AlGaNaF₇ [Cmcm], spin-restricted; r²SCAN+rVV10; density ρ: 4.15 g/cm3; E_coh: 4.64 eV/atom
Sn₄Ir₅I₂ [P3̄m1]; DFT (r2SCAN); cell volume per atom: 22.8 A^3/atom
Mg₉Sb₂AsN₃ [Cmmm], carriers: holes; HSE06 with spin-orbit coupling where it matters, averaged at 300 K, over all directions; average effective mass of holes with the HSE06 hybrid functional: 0.37 m₀
Nb₇GaS₁₆ [P1], spin-restricted; r²SCAN+rVV10; density ρ: 4.26 g/cm3; E_coh: 5.22 eV/atom; electronic density of states at the Fermi level N(EF): 0.389 per eV per atom
Al₈NiAg₇Te₁₅I (1̄11) [P1], spin-restricted; DFT (r2SCAN); specific surface energy: 0.32 J/m2
ZrIr2Pt [P4/mmm], (111) surface; DFT (r2SCAN); vacuum work function: 4.89 eV
GeSbS₃ [R3̄]; r²SCAN+rVV10; density ρ: 3.77 g/cm3; E_hull (compound itself excluded from the hull): 57 meV/atom; E_coh: 3.51 eV/atom
TiSiS [P4/nmm]; DFT (r2SCAN); E_f: -1.07 eV/atom
NbZr₂ScN₄ [I4̄m2]; DFT (r2SCAN); E_f: -1.82 eV/atom
DyGaO3 [Fddd]; DFT (r2SCAN) (remark: 4f moments left out); magnetic moment per atom: 0.00 μB/atom
Mo₁₂PtS₂₄ (101̄3) [P3m1]; r²SCAN+rVV10 (remark: may be polar); specific surface energy: 1.29 J/m2
Ga₈Co₉Sb₂ [C2/m]; DFT (r2SCAN); density ρ: 8.53 g/cm3; E_hull (compound itself excluded from the hull): 52 meV/atom; E_coh: 3.83 eV/atom; electronic density of states at the Fermi level N(EF): 0.37 per eV per atom
LiCaMg₄Cr₄Si₅O₂₄As [C2]; r²SCAN+U; density ρ: 3.91 g/cm3; E_hull (compound itself excluded from the hull): 49 meV/atom
TcHg₁₀MgTe₄S₈ [P1]; r²SCAN+rVV10; bulk elastic modulus: 51 GPa
ZnHoPO [R3̄m]; DFT (r2SCAN) (remark: 4f levels left out); calculated bandgap energy: 1.46 eV
IrRu₃Pt₂Mg₂O₁₆ [Imm2]; DFT (r2SCAN); magnetic moment per atom: 0.00 μB/atom
Ag₂Ba₂O₅ [Pbam]; DFT (r2SCAN); elastic shear modulus: 46 GPa; modulus of elasticity: 119 GPa
Al₂Cu₇O₁₀ [P1̄]; r²SCAN+U+rVV10; E_f: -1.47 eV/atom
TaNaO₃ [R3̄]; G0W0@r²SCAN; calculated Eg,dir − Eg (G0W0, no excitonic effects): 0.04 eV
GdSb₁₇As₆TeS₃₅ [P1]; r²SCAN+rVV10; elastic shear modulus: 16 GPa; modulus of elasticity: 40 GPa
Pt2SbP7F24 [R3m]; HSE06+D3; calculated Eg (with SOC): 5.09 eV; density ρ: 3.46 g/cm3; E_hull (compound itself excluded from the hull): 83 meV/atom
Ti₆ON [P3̄1c]; DFT (r2SCAN); bulk elastic modulus: 165 GPa
Ca₃N₂ [P3̄m1]; hybrid DFT (HSE06); calculated bandgap energy: 2.83 eV; vs experiment: Ca3N2 (α, anti-bixbyite, Ia-3): band gap = 1.55 eV
V₁₆BeAg₈Ca₃O₄₈ (101) [P1]; DFT-PBEsol; specific surface energy: 0.45 J/m2